- GeO$_2$ (space group P3$_1$21), interstitial Ru (Ru$_{i}$) diffusion, α-quartz, 2+ charge state, unpaired electrons: 2: r2SCAN (remark: If the spin changes on the way, to 4 unpaired electrons, the barrier in r2SCAN could be as low as 0.44 eV; If the spin changes on the way, to 4 unpaired electrons, the barrier in HSE06 could be as low as 0.42 eV) migration barrier along [0 0 1] 0.62 eV, upper bound to the energy barrier for migration in three dimensions 1.49 eV
- SiC (space group P63mc), Mo migration by the interstitial mechanism, 4H, charge 0: r2SCAN (remark: The lowest form's or the saddle's largest moves, in the smaller cell and then in HSE06, add up to over 0.8 Å, so HSE06's value is less sure; If the spin changes on the way, to 2 unpaired electrons, the barrier in r2SCAN could be as low as 3.34 eV) migration energy in the (0 0 1) plane 3.50 eV, upper bound to the energy barrier for migration in three dimensions 4.35 eV
- InP, interstitial Cl (Cl$_{i}$) diffusion, zinc-blende, 1- charge state: HSE06 (remark: not checked against measurements) 3D migration barrier 0.91 eV
- Si$_2$N$_2$O, interstitial P (P$_{i}$) diffusion, orthorhombic, 1- charge state: CCSD(T) embedded in RPA+ (remark: this method missed its lab check) migration barrier along [0 0 1] 1.25 eV
- BN, interstitial C (C$_{i}$) diffusion, hexagonal, 2- charge state: r2SCAN (remark: this method missed its lab check) diffusion barrier in the (0 0 1) plane 0.95 eV
- SnO$_2$ (space group P4$_2$/mnm), V$_{Sn}$-mediated Ga$_{Sn}$ diffusion, rutile, 5- charge state: HSE06 (remark: r2SCAN's barrier changed by -0.32 eV from the smaller supercell to the larger, so it may not be converged in the cell's size; The guest and the vacancy have formal charges of one sign, so they may repel, and be kept together only by the definition) migration barrier along [0 0 1] 2.02 eV, highest saddle-point energy for solute jumps 1.73 eV
- InGaAs$_2$ (space group P$\bar{4}$m2), interstitial F (F$_{i}$) diffusion, ordered zinc-blende, 1- charge state: r2SCAN (remark: The lowest form's or the saddle's largest moves, in the smaller cell and then in HSE06, add up to over 0.8 Å, so HSE06's value is less sure) migration energy in the (0 0 1) plane 0.67 eV, upper bound to the energy barrier for migration in three dimensions 1.36 eV
- AlAs (space group F$\bar{4}$3m), V$_{As}$-mediated S$_{As}$ diffusion, zinc-blende, 2- charge state: r2SCAN 3D migration barrier 2.84 eV, highest saddle-point energy for solute jumps 2.36 eV
- Ga$_2$O$_3$, interstitial Mn (Mn$_{i}$) diffusion, β-phase, 2+ charge state, unpaired electrons: 5: RPA+ on r2SCAN's orbitals (remark: this method missed its lab check) migration barrier along [0 1 0] 0.63 eV
- CaF$_2$ (space group Fm$\bar{3}$m), V$_{Ca}$-mediated Al$_{Ca}$ diffusion, fluorite-type, 1- charge state: HSE06 3D migration barrier 1.53 eV, highest saddle-point energy for solute jumps 1.21 eV
- Ag$_2$SiO$_3$ (space group P2$_1$2$_1$2$_1$), V$_{Ag}$ migration, ion charge: 1, path: the easiest: r2SCAN on a learned potential's paths E$_{mig}$ 0.33 eV
- In2O3, Sb migration by the interstitial mechanism, bixbyite, charge +5: HSE06 (remark: In r2SCAN a form with the displaced host atom further from the guest, or the host further rearranged, lies up to 1.4 eV below the lowest compact form; r2SCAN's value in the smaller cell, where this and the later corrections are taken, differs from the larger cell's by 0.22 eV; this method missed its lab check) 3D migration barrier 1.58 eV
- La$_2$O$_3$, interstitial Au (Au$_{i}$) diffusion, hexagonal, 1+ charge state: CCSD(T) embedded in RPA+ (remark: this method missed its lab check) diffusion barrier in the (0 0 1) plane 0.35 eV
- MgO, Cl migration by the interstitial mechanism, rock-salt, charge +1: HSE06 (remark: this method missed its lab check) 3D migration barrier 2.22 eV
- HfO$_2$ (space group P2$_1$/c), interstitial N (N$_{i}$) diffusion, monoclinic, 3+ charge state: HSE06 migration energy in the (1 0 0) plane 1.56 eV
- GaN (space group P63mc), Ag migration by the interstitial mechanism, wurtzite, charge +1: r2SCAN migration energy in the (0 0 1) plane 0.31 eV, upper bound to the energy barrier for migration in three dimensions 0.97 eV